DFT results

AuSn (P6₃/mmc), γ-line for a rigid shift of 1/3[21̄1̄0] on the (011̄2) plane, between atomic planes 1.50 Å apart / PBEsol on r2SCAN geometries (remark: not checked against measurements) / unstable stacking-fault energy, relaxed only along the normal: 667 mJ/m²
Ga₀.₇₅Sc₀.₂₅N (wurtzite), B content 4.17% of cation sites, stress-free, one quasi-random Ga34Sc12B2N48 cell, uniform polarization reversal through the layered hexagonal structure / PBEsol / half the switched polarization along c: 122.2 μC cm⁻²
amorphous In-Ga-Zn oxide (In:Ga:Zn = 1:3:6), Zn atom (bonded to 4 O; 3.01 Å from the defect) at interstitial H (charge -1; as H on metal; nearest metals Zn at 1.6 Å, Zn at 1.7 Å, Ga at 2.3 Å, Zn at 2.9 Å and Zn at 3.0 Å) / LAK on r2SCAN geometries (remark: such values missed their lab check; a learned potential made the glass; usually not the lowest form at this charge) / QCC C_Q for Zn-67: 19.7 MHz
amorphous SiO₂ with 4.1 OH/nm², reaction [C4H10O2Si]H* + Hf(NMe2)4 → [C4H10O2Si]Hf(NMe2)3* + HNMe2 (Hf(NMe2)4 = tetrakis(dimethylamido)hafnium) at a full inhibitor layer of butyltrihydroxysilane (bound by Si(nBu)(OH)3 + H* → SiC4H11O2* + H2O; 2.8 per nm²), 1.45 nm² cell, gas at 10 Pa / transition-state theory on ωB97M-V//r2SCAN+rVV10 (remark: not checked against measurements; an upper limit; one patch of a glass that a learned potential made; the slab has a lower form; with estimated vibrations) / −kB d ln k_des/d(1/T) of the gaseous product at 250 °C: 0.68 eV / log10[k_des(product) (s⁻¹)] at 250 °C: 10.2 / log10 of the fraction of impinging molecules that react at 250 °C: 0.0
beta-N₄Si₃, Os substituting for Si (Os_{Si}), in its lowest form at each charge / HSE06 (remark: the supercell may bias an open shell's anisotropy; not checked against measurements) / ΔE_form at ε_vol = -1.5% (hydrostatic), q = -1, EF at VBM: 180 meV / ΔE_form at ε_vol = +1.5% (hydrostatic), q = -1, EF at VBM: -182 meV / change in defect formation energy at -2% biaxial strain in the (001) plane for charge state -1, with the Fermi level at the VBM: 316 meV / change in defect formation energy at +2% biaxial strain in the (001) plane for charge state -1, with the Fermi level at the VBM: -391 meV / ΔE_form (-1% strain, uniaxial stress ∥ [100], q = -1, EF at VBM, most stable orientation): -33 meV / ΔE_form (+1% strain, uniaxial stress ∥ [100], q = -1, EF at VBM, most stable orientation): -198 meV
vacuum-separated HfO₂ (110) slab containing 8 cation layers and constructed from the monoclinic structure (space group P21/c), with 1 H2O taken up on each face per 38 Å² cell / r2SCAN+rVV10 (remark: not checked against measurements) / d_1,2 (cation layers numbered from the surface, mean of both surfaces): 1.337 Å / d_2,3 (cation layers numbered from the surface, mean of both surfaces): 2.200 Å / d_3,4 (cation layers numbered from the surface, mean of both surfaces): 1.458 Å / d_4,5 (cation layers numbered from the surface, mean of both surfaces): 2.143 Å
aqueous species Ru(C₂F₃O₂)(H₂O)₅²⁺, octahedral, doublet, ligand bound by 1 carboxyl O; ligand, in any protonation state: trifluoroacetate / ωB97M-V/SMD//B3LYP-D4 with no outer waters / IAO partial charge of Ru: 1.43 e / intrinsic atomic orbital charge on the trifluoroacetate ligand: -0.58 e / mean IAO fragment charge per aquo ligand: 0.23 e / IAO charge on the most positive H: 0.457 e / integrated spin density on Ru: 0.92
InGaZnO₄ in a low-density amorphous state at 5.53 g/cm³, Zn atom (bonded to 4 O; 2.89 Å from the defect) at interstitial H (charge -1; as H on metal; nearest metals In at 2.0 Å, In at 2.0 Å, Zn at 2.4 Å, Zn at 2.9 Å and In at 3.1 Å) / LAK on r2SCAN geometries (remark: such values missed their lab check; a learned potential made the glass; usually not the lowest form at this charge) / QCC C_Q for Zn-67: -13.6 MHz
vacancy-compensated Ca-doped Pca2₁ ZrO₂, Ca on 3.12% of cation sites and vacancies on 1.56% of O sites, (111) film at +2% biaxial strain, one quasi-random Zr31CaO63 cell, uniform polarization reversal through the tetragonal structure / PBEsol (remark: the same calculation in r2SCAN+rVV10 missed its lab check; real films switch at far lower fields) / forward-switching intrinsic Ec, from the steepest gradient of the energy–polarization path: 5.7 MV/cm / theoretical intrinsic coercivity from the steepest slope of the polarization-reversal path, backward: 3.4 MV/cm
fcc Cu(111)/bcc Nb(110)/fcc Cu(111) trilayer with a spacer 4 atomic planes thick, listed from the bottom up, matched at 14:10:14 surface cells, strained by up to 2.1%, each crystal's close-packed rows turned from the last one's by 9° then 9°, the two leads aligned / PBEsol (remark: the same calculation in r2SCAN missed its lab check; an idealized interface) / work of adhesion between the Nb and the upper Cu: 3.39 J/m²
the gas-phase reaction ZrCl(OMe)3 → ZrCl(OMe)2 + OMe / PBE0-D3(BJ) (remark: not checked against measurements) / BDE at 298 K: 454.1 kJ/mol / reaction entropy at a temperature of 298 K and a pressure of 1 bar: 188 J/(mol K)
gas-phase reaction InMe(NMe2)2 → In(NMe2)2 + Me / a collision-limit estimate on PBE0-D3(BJ) (remark: not checked against measurements) / log10 of an upper bound on the high-pressure rate constant in s⁻¹ at 200 °C: -9.6 / log10 of an upper bound on the high-pressure rate constant in s⁻¹ at 300 °C: -4.8 / log10 of an upper bound on the high-pressure rate constant in s⁻¹ at 400 °C: -1.4
amorphous In-Ga-Zn oxide (In:Ga:Zn = 1:1:4), Zn atom (neighbours O at 1.96, 2.00 and 2.07 Å; nearest metal Zn at 2.71 Å; 1.64 Å from the defect) with the most spin in its sphere at an O vacancy (charge +1; the missing O was bonded to 1 In and 2 Zn; nearest metals Zn at 1.6 Å, Zn at 1.7 Å, Zn at 2.7 Å, In at 3.0 Å and In at 3.1 Å) / r²SCAN (remark: a learned potential made the glass; it may ionize in a larger cell; this form is never the stable one in HSE06) / s-like net spin within the atom's PAW radius: 0.075 electrons / p component of the local spin magnetization in the PAW sphere: 0.058 electrons / d-orbital spin population in the atom's PAW sphere: 0.001 electrons
clean (0001) surface of ruthenium, reaction tBuCOOH → C5H9O2* + H* (by C-H scission; tBuCOOH = pivalic acid), 1.01 nm² cell / rev-vdW-DF2//r2SCAN+rVV10 (remark: not checked against measurements) / ΔE_rxn (separated reactants → adsorbed products): -0.71 eV
unsupported (101) nanosheet comprising 8 cationic layers of orthorhombic Pca21-Hf₀.₅Zr₀.₅O₂, polar axis c, Hf and Zr in alternate planes, at -1.5% biaxial strain, with 1 × (OH⁻ added on the positive face and H⁺ added on the negative face) per 36 Å² cell / LDA on r2SCAN+rVV10 geometries (remark: not checked against measurements; sensitive to the arrangement of H) / E_vac(P+ face) − E_vac(P− face): -0.03 eV
gas-phase reaction MoO2Br2 + Si(OH)(CH3)(OSiH3)2 → MoO2(OSi(CH3)(OSiH3)2)Br + HBr, second reactant: a molecular model of a silanol beside a methyl; surface modeled: a low-k organosilicate / ωB97X-D3(BJ) / S(products) − S(reactants) at 298 K and 1 bar: -55.8 J/(mol K) / zero-point energy correction to the reaction enthalpy: -8.0 kJ/mol